formula & space group & system & functional & remark & result \\
\hline
cubic Bi$_2$Pt & - & spin polarisation off & r²SCAN+rVV10 & - & K$_0$ 97 GPa \\
sodium dysprosium copper oxide (NaDyCu$_6$O$_8$) & Pm$\bar{3}$, cubic & - & r²SCAN+U & - & shear modulus μ 56 GPa; E-modulus 152 GPa \\
Rb2HfTe3 & C2/m & - & r²SCAN+rVV10 & - & lowest energy change on exchanging the positions of two dissimilar atoms 1.17 eV \\
tantalum molybdenum silicide (Ta$_2$MoSi$_6$) & C222, orthorhombic & - & r²SCAN+rVV10 & - & calculated density 8.27 g/cm3; E$_{hull}$ (compound itself excluded from the hull) 27 meV per atom; energy of cohesion 6.19 eV atom⁻¹; electronic density of states at the Fermi level N(E$_F$) 0.27 per eV per atom \\
NPSc$_2$ & P6$_3$/mmc, hexagonal & - & r2SCAN & - & calculated density 3.77 g/cm3; E$_{hull}$ (compound itself excluded from the hull) 227 meV per atom; energy of cohesion 5.77 eV atom⁻¹; electronic density of states at the Fermi level N(E$_F$) 0.19 per eV per atom \\
scandium titanium oxide (ScTi$_8$O$_6$) & P$\bar{3}$m1, trigonal & - & r2SCAN & - & shear modulus μ 100 GPa; E-modulus 256 GPa \\
1T-Se$_2$Sn(0001) slab & - & slab: large & RPBE & - & O adsorption energy (RPBE) 2.28 eV; ΔE_OOH* (RPBE) 4.82 eV; energy of adsorption of O minus that of OOH using the Hammer–Hansen–Nørskov revised PBE (RPBE) functional -2.54 eV \\
magnesium tantalum nitride (Mg$_5$Ta$_3$N$_8$) & R$\bar{3}$m, rhombohedral & (01$\bar{1}$2) surface & r2SCAN & on the Mg3TaN4 side of (01−12), next to N and Ta & dissociation barrier of adsorbed H$_2$ (r2SCAN) 0.37 eV; DFT-r2SCAN reaction barrier for H$_2$ dissociation starting from the free molecule and clean surface 0.3 eV; r²SCAN transition state energy for dissociative chemisorption of H$_2$ 0.30 eV \\